Simulation summary

An O atom (bonded to 3 In and 1 Zn; 3.76 Å from the defect) at an O vacancy with one H 2.9 Å away (charge -1; as H on metal; the missing O was bonded to 1 In, 1 Ga and 2 Zn; the metals nearest to the vacant site are Ga at 1.7 Å, In at 1.9 Å, Zn at 2.2 Å, Zn at 2.3 Å and In at 3.6 Å) in non-crystalline In–Ga–Zn oxide with [In]:[Ga]:[Zn] = 3:2:1 was studied in r2SCAN (remark: not checked against measurements; a learned potential made the glass; it may ionize in a larger cell; metals trap two of the electrons, and in HSE06 such forms are almost never as stable as charge +1; without the cell's charged background, about 0.2 eV higher per unit of positive charge; with the core hole its sign may differ), where its initial-state O 1s binding-energy shift (relative to its element's mean in the defect-free film) equals -0.63 eV and its initial-state O 1s binding-energy shift (relative to the same atom without the defect) equals -0.43 eV.

Within harmonic transition-state theory on r2SCAN+rVV10//rev-vdW-DF2, the bond-breaking step that turns adsorbed CH3CH2CH into adsorbed CH3CH2C plus hydrogen adatom on Si/Ti-terminated Ti5Si3(0001) (remark: the same calculation in rev-vdW-DF2 missed its lab check on barriers; run without spin, with rev-vdW-DF2's change with spin added; the program warned about an electronic state) is found to have a log10 of the forward rate constant in s⁻¹ (200 °C) of 8.8, a log10 of the forward rate constant in s⁻¹ (300 °C) of 9.5, a log10 of the forward rate constant in s⁻¹ (400 °C) of 10.0 and a log10 of the backward rate constant in s⁻¹ (300 °C, per site at unit coverages) of -1.3.

Within HSE06, zinc at the silicon position (ZnSi) in zincblende SiGe (F-43m, #216) (an ordered alloy, charge -1, spin 1/2, about Cs symmetry, nucleus: Si with 4 Ge at 2.40 to 2.41 Å, 6.05 Å from the atom with the most spin, mean of 2 alike) (remark: probably depends on the cell's size; the isotropic part lacks core polarization) is found to have a principal ²⁹Si hyperfine value (smallest in size) of -5.46 MHz, a principal ²⁹Si hyperfine value (middle in size) of -5.79 MHz and a principal ²⁹Si hyperfine value (largest in size) of -18.5 MHz.

Within r2SCAN, a threefold-coordinated As with a dangling bond, bonded to one As, one Ga and one In, near the interface of Al2O3 on the As-terminated In0.5Ga0.5As(001) surface (1.4 Å into the In0.5Ga0.5As from interface 2, the lower As-terminated (001) face of In0.5Ga0.5As against Al2O3, total charge 0, reaction: As-H → H in one of that atom's back bonds) (remark: one path at one site in one model; the bonds that change differ from those named; the reactants have a lower arrangement; not checked against measurements) is found to have an energy of the initial state relative to the neutral passivated site alone of 0.31 eV.

Within r2SCAN + Kubo-Greenwood on PBEsol geometries, randomly placed Co atoms on Ti sites in TiSi2 (Fddd) (2.9 per 100 lattice sites, or 9% of the Ti sites, atoms at rest, averaged over directions) is found to have a residual resistivity of 113 μΩ cm and a residual resistivity per defect concentration of 40 μΩ cm per % of sites.

Nickel at the hafnium position (NiHf) in tetragonal hafnium silicate (HfSiO4) (I41/amd, #141) (charge 0, spin 1, about C1 symmetry, nucleus: Ni with 6 O at 2.02 to 2.21 Å, part of the defect and with the most spin) was studied in r2SCAN on HSE06 geometries (remark: transition-metal guests' couplings missed their lab check; much of the isotropic part may be the PAW potential's error; the orbital term is left out, and may be large), where its isotropic ⁶¹Ni hyperfine coupling a equals 64.4 MHz.

Within r2SCAN+rVV10 with PBEsol's Born charges and ε∞, Ruddlesden-Popper Ca4Zr3O10 ((001) film at +2% biaxial strain, space group Pc, the ideal Ruddlesden-Popper cell's axes a ≤ b, single domain at 0 K and fixed strain) (remark: not checked against measurements; the Ruddlesden-Popper cell can't hold tilts that may lower it) is found to have a mean static permittivity of 28.8, a static permittivity normal to the film of 22.1, a static permittivity along a of 32.2, a static permittivity along b of 32.2 and a static permittivity along c of 22.1.

the bimolecular gas-phase insertion step SiCl2 + VOCl3 → VO(SiCl3)Cl2 was studied in transition-state theory with Eckart tunneling on ωB97M-V//ωB97X-D3(BJ) (remark: this method missed its lab check on rates; part of the path wasn't followed, so the barrier may be higher; overstated, as the saddle lies below the reactants; may be far slower at low pressure), where its log10 of the reaction probability per collision (100 °C, high-pressure limit) equals -5.5, its log10 of the reaction probability per collision (200 °C, high-pressure limit) equals -5.4, its log10 of the reaction probability per collision (300 °C, high-pressure limit) equals -5.4 and its log10 of the reaction probability per collision (400 °C, high-pressure limit) equals -5.4.

The calcium-hydrogen pair (Ca_Al–H_i) in α-alumina (charge +2, spin 1, about C1 symmetry, nucleus: O with 4 Al at 1.87 to 2.19 Å and 1 O at 2.15 Å, with the most spin) was studied in r2SCAN on HSE06 geometries (remark: in a test radical the isotropic part was over 25% off the all-electron value), where its isotropic ¹⁷O hyperfine coupling a equals -39.6 MHz and its axial ¹⁷O hyperfine coupling b (A∥ = a + 2b) equals -39.5 MHz.

Within PBEsol on r2SCAN geometries, vacancy-mediated scandium diffusion in trigonal Ni2Al3 (P-3m1, #164) (occupying the Al lattice site, associated with a missing Al atom) (remark: the same calculation in r2SCAN missed its lab check; an upper bound) is found to have an activation energy of diffusion at a fixed vacancy concentration of 0.49 eV.

the protonolysis reaction ZrF3I(g) + HI(g) → ZrF2I2(g) + HF(g) was studied in transition-state theory with Eckart tunneling on PW6B95-D3(BJ)//ωB97X-D3(BJ) (remark: the same calculation in ωB97M-V missed its lab check on rates), where its log10 of the rate constant in cm³ molecule⁻¹ s⁻¹ (100 °C, high-pressure limit) equals -18.3, its log10 of the rate constant in cm³ molecule⁻¹ s⁻¹ (200 °C, high-pressure limit) equals -17.2, its log10 of the rate constant in cm³ molecule⁻¹ s⁻¹ (300 °C, high-pressure limit) equals -16.5 and its log10 of the rate constant in cm³ molecule⁻¹ s⁻¹ (400 °C, high-pressure limit) equals -15.9.

The gallium-titanium pair (GaHf–TiHf) in HZO (HfZrO4) (Pc, #7) (ordered alloy, lowest-energy configuration for each charge state) was studied in HSE06 (remark: not checked against measurements), where its lowest principal value of the elastic dipole (positive if it expands the crystal) (charge -1, Fermi level at the valence band top) equals -8.3 eV, its middle principal value of the elastic dipole (positive if it expands the crystal) (charge -1, Fermi level at the valence band top) equals -3.2 eV and its highest principal value of the elastic dipole (positive if it expands the crystal) (charge -1, Fermi level at the valence band top) equals 3.6 eV.

acid hydrolysis of the Si–O bond in the SiO2 cluster model Si(OH)3-OSiH3 by aqueous H3O⁺ (associative attack at 1 molar etchant, with 4 more water molecules included explicitly) was studied in ωB97M-V/SMD//B3LYP-D4 (remark: this method missed its lab check; the change with temperature is unreliable; probably too high, as the hydronium must stay beside the bond), where its Gibbs energy barrier at 80 °C (largest rise from the reactants or any minimum reached first) equals 95.2 kJ/mol, its log10 of the Eyring rate per bond in s⁻¹ (80 °C, 1 mol/L of etchant) equals -1.2, its Gibbs energy barrier at 160 °C (largest rise from the reactants or any minimum reached first) equals 112.6 kJ/mol and its log10 of the Eyring rate per bond in s⁻¹ (160 °C, 1 mol/L of etchant) equals -0.6.

Within r2SCAN, the silicon-vacancy pair (SiAl–VAl) in w-aluminum nitride (total magnetization (μB): 1 for q = -1, 0 for q = -2, metastable minimum for q = -1) (remark: such values missed their lab check) is found to have an emission width at 0 K (electron capture at charge -1) of 0.53 eV and an emission width at 0 K (hole capture at charge -2) of 0.42 eV.

MgZnO2 in space group Pmc2₁ with 3.12% Sb substitution on the Zn sublattice, 6.6×10²⁰ cm⁻³ (long-range-ordered alloy, q = 0 dopant with periodic images, r2SCAN lattice of the undoped host, site point group m, no SOC) was studied in r2SCAN (remark: not checked against measurements; another form is close in energy, and other methods may prefer it), where its computed mean energy of the impurity band in the gap (above the valence band edge) equals 1.21 eV, its computed bottom of the impurity band in the gap (above the valence band edge) equals 1.11 eV, its computed top of the impurity band in the gap (above the valence band edge) equals 1.24 eV, its filling of the impurity band in the gap equals 100 %, its share on Sb of the impurity band in the gap equals 29 % and its share on Sb's neighbors of the impurity band in the gap equals 57 %.

Within RPBE//r2SCAN+rVV10, the etch step *Ti + *OH + HBr(g) → *Ti-Br + H2O(g) (HBr turning OH into H2O; once the site has reacted with 1 HBr) on pristine anatase TiO2(001) (in-plane supercell area: 1.28 nm2) (remark: not checked against measurements; the surface is metastable, as it has a lower form) is found to have a reaction energy (from the separated reactants to the separated products) of 0.06 eV.

A C atom (bonded to 3 H and C; 2.0 Å above the adsorbate-free surface's top heavy atom; one of 2 alike) of intact adsorbed AlEt3 on clean (0001) surface of β-Si3N4 (coverage = 0.67/nm2) was studied in r2SCAN+rVV10 (remark: the surface is metastable, as it has a lower form; at best metastable, as a reacted form is lower), where its shortest bond length C-H equals 1.09 Å, its longest bond length C-H equals 1.13 Å and its bond length C-C equals 1.53 Å.

Within HSE06 on r2SCAN geometries, a Zn atom (bonded to 4 O at 1.92 to 2.04 Å) in a-InZnO (In:Zn = 2:1) (undefected host, quenched structure no. 5) (remark: such values missed their lab check; a learned potential made the glass) is found to have a quadrupole coupling C_Q of ⁶⁷Zn of 18.3 MHz.

the reaction Ni(acac)2* → Ni(acac)* + acac* on Al/Ni-terminated NiAl(110) precovered with 4.9 C2H5 per nm² (1.64 nm² cell, acac: acetylacetonate) was studied in optB88-vdW//rev-vdW-DF2 (remark: the same calculation in rev-vdW-DF2 missed its lab check on clean surfaces' barriers; the layer rearranges into a higher form than its reference, and a lower one may exist; getting through the layer probably has a higher barrier; DFT didn't follow the whole path; it binds differently on the clean surface; the clean surface's value is doubtful), where its energy of the transition state less that on the clean surface, both relative to the gas equals 1.02 eV.

Cl at a vacancy of Al near Al on Cu's site in CuAl (C2/m) (replacing one 2a Cu atom, cell with β = 125°) was studied in PBEsol + defect scattering theory (remark: not checked against measurements), where its residual resistivity in the dilute limit (averaged over directions) equals 17.0 μΩ cm per at.%.

Within RPBE//rev-vdW-DF2, the bond-breaking step that turns adsorbed PH2 into adsorbed PH plus hydrogen adatom on Al/Ru-terminated RuAl(110) (remark: the saddle is mainly another motion than the bond's breaking) is found to have an activation barrier from the adsorbed reactant of 0.46 eV.

Within transition-state theory on RPBE//r2SCAN+rVV10, the etch step (*Ge)2GeCl2 → the surface without it + GeCl2(g) (GeCl2 leaving; once the site has reacted with 1 HCl) on germanium (100) surface in the 2×1 reconstruction with one hydrogen atom at each end of every dimer (lateral cell size: 1.28 nm²) (remark: r2SCAN+rVV10 missed its lab check on barriers; the products lie above the transition state; the saddle may be that of another motion) is found to have a log10 of the rate constant of crossing the barrier in s⁻¹ (25 °C) of -0.9, a log10 of the rate constant of crossing the barrier in s⁻¹ (250 °C) of 5.8 and a log10 of the rate constant of crossing the barrier in s⁻¹ (600 °C) of 9.4.

NbAl3 (I4/mmm) (D022 structure, in biaxial tension in (100), equal strains in the plane, free along its normal) was studied in r2SCAN (remark: past the first instability in r2SCAN), where its distance between the Nb-Al neighbours that the load stretches most (at 10% biaxial strain) equals 3.208 Å, its distance between the Nb-Al neighbours that the load stretches most (at 11% biaxial strain) equals 3.245 Å, its distance between the Nb-Al neighbours that the load stretches most (at 12% biaxial strain) equals 3.279 Å and its distance between the Nb-Al neighbours that the load stretches most (at 14% biaxial strain) equals 3.307 Å.

CH3CH(CH3)NCHCH3 on (010)-oriented NiSi with a mixed Ni/Si terminating layer (crystal axes chosen so that b < a < c) was studied in detailed balance with unit sticking on optB88-vdW//rev-vdW-DF2 (remark: the same calculation in rev-vdW-DF2 missed its lab check on binding energies), where its log10 of the desorption rate constant in s⁻¹ (200 °C) equals -3.9, its log10 of the desorption rate constant in s⁻¹ (300 °C) equals 0.0 and its log10 of the desorption rate constant in s⁻¹ (400 °C) equals 2.8.

Fe on Ta's site in B-Ta2O5 (C2/c) was studied in HSE06 (remark: less sure for a partly filled d or f shell; the host's gap is unsure; this method missed its lab check), where its transition level above valence band (+1/-1) equals 0.88 eV, its transition level below conduction band (+1/-1) equals 3.87 eV, its transition level above valence band (-1/-2) equals 1.14 eV, its transition level below conduction band (-1/-2) equals 3.61 eV, its transition level above valence band (-2/-3) equals 3.78 eV and its transition level below conduction band (-2/-3) equals 0.97 eV.

Within PBEsol on r2SCAN geometries, an additional boron atom in the amorphous Ru50Ti50 matrix (atom relaxed after insertion at the largest voids, unweighted mean over sites) (remark: not checked against measurements; a learned potential made the glass; an estimate, as the glass settled further at some sites) is found to have a solution energy (against bulk B) of -0.80 eV and a solution energy at the easiest hop's saddle (against bulk B) of 0.09 eV.

A Ga atom (bonded to 4 O; to 5 O without the defect; 3.27 Å from the defect) at two interstitial H from a split H2 (charge 0; as one H on metal and a hydroxyl; the metals nearest to either H are Zn at 1.7 Å, Zn at 1.8 Å, Ga at 2.3 Å, Zn at 2.5 Å and In at 2.7 Å) in non-crystalline In–Ga–Zn oxide with [In]:[Ga]:[Zn] = 1:3:6 was studied in r2SCAN (remark: not checked against measurements; a learned potential made the glass; with the core hole its sign may differ), where its initial-state Ga 1s binding-energy shift (relative to its element's mean in the defect-free film) equals -0.25 eV and its initial-state Ga 1s binding-energy shift (relative to the same atom without the defect) equals 0.20 eV.

Within r2SCAN, an O atom (bonded to 3 Ga; 3.14 Å from the defect) at an O vacancy (charge 0; the missing O was bonded to 3 Ga; nearest metals Ga at 1.4 Å, Ga at 1.7 Å, Ga at 2.1 Å, Ga at 3.1 Å and Ga at 3.6 Å) in amorphous In-Ga oxide (In:Ga = 1:5) (remark: such values missed their lab check; a learned potential made the glass) is found to have a quadrupole coupling C_Q of ¹⁷O of 5.73 MHz and a field-gradient asymmetry η of 0.17.

the reaction H2O2* → 2 OH* on Rh(111) precovered with 3.0 CH2CHCH2 per nm² (1.01 nm² cell) was studied in harmonic transition-state theory on RPBE//rev-vdW-DF2, where its log10 of the backward rate constant in s⁻¹ (300 °C, per site at unit coverages) equals -5.7.

Within HSE06 (relaxed in HSE06) + transition-state theory with r2SCAN prefactors, hydrogen interstitial defect in a-Ga-Zn-O, Ga/Zn = 1/1 (162-atom cell, configuration 8) (remark: a learned potential made the glass; the activation energy is too high, to judge by measurements) is found to have a log10 of the defect's diffusivity in cm²/s (at 100 °C, Fermi level at the conduction band minimum, with trapping at charge -1) of -15.6.

An O atom (bonded to 1 Ga and 3 Zn; to 1 Ga and 2 Zn without the defect; 2.42 Å from the defect) at an O vacancy (charge +2; the missing O was bonded to 2 Ga and 2 Zn; nearest metals Zn at 2.1 Å, Ga at 2.2 Å, Ga at 2.5 Å, Zn at 2.6 Å and Zn at 3.1 Å) in a-GaZnO (Ga:Zn = 1:2) was studied in LAK on r2SCAN geometries (remark: such values missed their lab check; a learned potential made the glass; includes a lasting rearrangement of the glass), where its quadrupole coupling C_Q of ¹⁷O equals -2.49 MHz.

Pb on In's site in InAl3As4 (P-43m) (an ordered alloy) was studied in HSE06 (remark: this method missed its lab check on levels), where its zero phonon line (hole capture at charge 0) equals 1.52 eV, its relaxation energy (hole capture at charge 0) equals 0.21 eV, its mean phonon energy (hole capture at charge 0) equals 29 meV, its lower bound on the Huang Rhys factor (hole capture at charge 0) equals 7.2, its classical barrier to nonradiative capture (hole capture at charge 0) equals 2.06 eV and its emission peak if radiative (hole capture at charge 0) equals 1.31 eV.